orthorhombic SnSrO3 in No. 62, Bi substituting for Sn, 1 out of 8 by vdW-DF -> total spin moment per cell 0.926 Bohr magnetons, maximum local spin moment 0.148 Bohr magnetons
ErNaO2 in No. 166, Ce substituting for Er, with 25% cerium by GGA-PBEsol -> total spin moment per cell 8 Bohr magnetons, maximum local spin moment 2.678 Bohr magnetons
Hf4CrN3 in P63/mmc, Ti substituting for Hf (3-fold site), 12.5% Ti by HSE -> total spin moment per cell 6.127 Bohr magnetons, maximum local spin moment 3.546 Bohr magnetons
NbAlSr2O6 in No. 225, Zn substituting for Al, 1 out of 4 by AM05 (remark: doubtful) -> total spin moment per cell 0.974 Bohr magnetons
RuLaBa2O6 in No. 2, Sr substituting for Ba, 1 out of 6 by r²SCAN (remark: not the ground state) -> total spin moment per cell 9 Bohr magnetons, maximum local spin moment 1.823 Bohr magnetons
orthorhombic SiS2 in No. 72, Ir substituting for Si, 1 out of 16 by r2SCAN+rVV10 -> total spin moment per cell 1 Bohr magnetons, maximum local spin moment 0.427 Bohr magnetons
AlTlFr2F6 in No. 225, Ge substituting for Al, with 14.3% germanium by r2SCAN+D3(BJ) -> total spin moment per cell 1 Bohr magnetons, maximum local spin moment 0.285 Bohr magnetons
ordered Ba0.5Sr0.5Ga2O4 in No. 44, Zn substituting for Ga, 1 out of 8 by r2SCAN+rVV10 -> total spin moment per cell 1 Bohr magnetons, maximum local spin moment 0.367 Bohr magnetons
MgS2O7 in No. 2, vanadium substituting for S (4-fold site), 1 out of 8 by GGA-PBEsol -> total spin moment per cell 1 Bohr magnetons, maximum local spin moment 0.284 Bohr magnetons
Rb2P3 in No. 69, neutral P monovacancy (site 2 of 2), 30-site supercell by GGA-PBEsol -> total spin moment per cell 1 Bohr magnetons, maximum local spin moment 0.181 Bohr magnetons
HCrO2 in No. 9, neutral H interstitial, 32-site supercell by MS-PBEl (remark: doubtful) -> total spin moment per cell 0.421 Bohr magnetons, maximum local spin moment 3.109 Bohr magnetons
tetragonal PbTiO3 in P4mm, Rh substituting for Pb, 1 in 8 by DFT-LDA -> total spin moment per cell 1.002 Bohr magnetons, maximum local spin moment 0.684 Bohr magnetons
scheelite-type WBaO4 in No. 88, Mn substituting for W, 1 out of 4 by GGA-PBEsol -> total spin moment per cell 1 Bohr magnetons, maximum local spin moment 0.721 Bohr magnetons
beta-GaSe in P63/mmc, Ir substituting for Ga, 1 in 16 by r2SCAN+D3(BJ)-ATM (remark: doubtful) -> total spin moment per cell 0.207 Bohr magnetons, maximum local spin moment 0.125 Bohr magnetons
Ga5TiIn3Sb9 in No. 1, near configuration by optPBE-vdW (remark: doubtful: the moment doesn't fit the electron count, so bands are partly filled on this k-mesh) -> total spin moment per cell 1.75 Bohr magnetons, maximum local spin moment 0.741 Bohr magnetons
NbOBrI2 in No. 12, neutral Br monovacancy, 30-site supercell by TASK -> total spin moment per cell 0.993 Bohr magnetons
CuFe2Hf3 in No. 123, Pt substituting for Fe, 1 out of 8 by v2-sregTM (remark: doubtful) -> total spin moment per cell 1.51 Bohr magnetons, maximum local spin moment 0.791 Bohr magnetons
Ni2GdO4 in No. 88, neutral O monovacancy, 28-site supercell by HISS -> total spin moment per cell 30 Bohr magnetons, maximum local spin moment 6.941 Bohr magnetons
MgY2O4 in Imma, Zr substituting for Y (6-fold site), 1 in 8 by AM05 (remark: doubtful) -> total spin moment per cell 0.049 Bohr magnetons, maximum local spin moment 0.015 Bohr magnetons
SrSiO3 in No. 221, H substituting for O, 1 out of 24 by GGA-PBEsol -> total spin moment per cell 1 Bohr magnetons, maximum local spin moment 0.148 Bohr magnetons
AlSc5YN7 in No. 8, neutral Sc monovacancy (site 2 of 5), 28-site supercell by r²SCAN (remark: doubtful: the moment doesn't fit the electron count, so bands are partly filled on this k-mesh) -> total spin moment per cell 2.27 Bohr magnetons, maximum local spin moment 0.539 Bohr magnetons
Sr2Sb in No. 139, Sn substituting for Sb, 1 out of 10 by N12 -> total spin moment per cell 0.999 Bohr magnetons, maximum local spin moment 0.015 Bohr magnetons
ScAlO3 perovskite in Pnma, Ge substituting for Al, 12.5% Ge by vdW-DF -> total spin moment per cell 0.999 Bohr magnetons, maximum local spin moment 0.306 Bohr magnetons
LaSF in No. 194, neutral F monovacancy, 24-site supercell by GGA-PBEsol (remark: doubtful) -> total spin moment per cell 0.407 Bohr magnetons, maximum local spin moment 0.050 Bohr magnetons